Computed values

We ran HSE on Bi incorporated on the Cd sublattice (site 1 of 2) in ordered Cd0.5Hg0.5S0.5Se0.5 (No. 6) (1 out of 8) (remark: doubtful: it includes the strain energy of another functional's geometry) and found that its substitution energy is 2.3 eV.

We ran HSE on P substituting for C in Nb2CN (P63/mmc) (1 in 8) (remark: doubtful: it includes the strain energy of another functional's geometry) and found that its substitution energy is 0.2 eV.

When Si incorporated on the In sublattice in La3InO (No. 166) (1 out of 7) is calculated with r²SCAN, the substitution energy is 0.6 eV.

We ran PET-OMat-S (machine-learned potential) on Sr incorporated on the K sublattice in β-KP2SbSe6 (1 out of 4) and found that its substitution energy is -1.6 eV.

When Li incorporated on the Au sublattice in SrMgAu2Ge2 (No. 12) (1 out of 8) is calculated with r2SCAN+rVV10+SOC (remark: doubtful: it includes the strain energy of another functional's geometry), the substitution energy is 0.4 eV.

We ran GGA-PBEsol on Ge incorporated on the Al sublattice (next to 6 Rh and 2 Ru) in RuRh5Al6 (No. 71) (1 out of 12) (remark: doubtful) and found that its substitution energy is 1.4 eV.

When Te incorporated on the W sublattice in WAs2 (No. 12) (1 out of 12) is calculated with HSE (remark: doubtful: it includes the strain energy of another functional's geometry), the substitution energy is 3.7 eV.

We ran GGA-PBEsol on Pb incorporated on the Ga sublattice (4-fold site) in In4Ga2N5As (No. 1) (1 out of 4) and found that its substitution energy is 1.6 eV.

When I incorporated on the Te sublattice (site 2 of 3) in Cd3SeTe2 (No. 115) (1 out of 8) is calculated with r²SCAN, the substitution energy is 0.9 eV.

When B substituting for Ge in Sr3GeO5 (I4/mcm) (1 in 4) is calculated with HSE (remark: doubtful: it includes the strain energy of another functional's geometry), the substitution energy is 0.7 eV.

We ran r²SCAN on P incorporated on the S sublattice (site 6 of 6) in Cd4Hg3S6Se (No. 1) (1 out of 12) and found that its substitution energy is 2.0 eV.

When Al incorporated on the Zn sublattice in K2NaZnF6 (No. 87) (1 out of 4) is calculated with SG4 (remark: doubtful: it includes the strain energy of another functional's geometry), the substitution energy is -7.8 eV.

When Zr substituting for Hf in Hf2Ta3Nb3C8 (C2/m) (1 in 4) is calculated with HSE, the substitution energy is 0.1 eV.

We ran rVV10 on Y incorporated on the Ir sublattice in D019 MoIr3 (1 out of 18) (remark: doubtful: it includes the strain energy of another functional's geometry) and found that its substitution energy is 1.3 eV.

When Ge substituting for Ga (next to 4 P) in In5Ga2P5As2 (Cm) (1 in 6) is calculated with GGA-PBEsol (remark: doubtful), the substitution energy is 1.0 eV.

We ran r2SCAN+D3(BJ)-ATM on C incorporated on the N sublattice (next to 2 Ge) in Y2ZnGeN4 (No. 6) (1 out of 16) and found that its substitution energy is 2.5 eV.

When Ge incorporated on the S sublattice in orthorhombic AgCNS (1 out of 8) is calculated with PBEsol+D3 (remark: doubtful: it includes the strain energy of another functional's geometry), the substitution energy is 1.9 eV.

We ran r2SCAN+rVV10 on Fe incorporated on the Ru sublattice in YRu4P2 (No. 136) (1 out of 16) and found that its substitution energy is 0.2 eV.

We ran GGA-PBEsol on Pd substituting for Rh in ZrRh3B (Pm-3m) (1 in 24) and found that its substitution energy is 0.8 eV.

When Ni incorporated on the Fe sublattice in FeAuZn (No. 129) (1 out of 8) is calculated with GGA-PBEsol, the substitution energy is -0.4 eV.

We ran vdW-DF-cx on Ag incorporated on the Ir sublattice (next to 4 Ir and 8 Ta) in Ta3WIr4 (No. 47) (1 out of 16) (remark: doubtful: it includes the strain energy of another functional's geometry) and found that its substitution energy is 1.9 eV.

We ran r²SCAN on Cl substituting for S (7-fold site) in Na2PtS2 (Cmc21) (1 in 12) and found that its substitution energy is 0.7 eV.

When S incorporated on the O sublattice in CuAuO2 (No. 194) (1 out of 16) is calculated with r2SCAN+rVV10 (remark: doubtful: it includes the strain energy of another functional's geometry), the substitution energy is 1.9 eV.

When Ru at a substitutional site in Si (No. 206) (1 out of 64) is calculated with DFT-LDA (remark: doubtful: it includes the strain energy of another functional's geometry), the substitution energy is 0.2 eV.